Simulation summary

Task: estimate the r²SCANh result for FeCrWO$_{6}$ (space group P312).
Answer: volume 10.0 Å³ per atom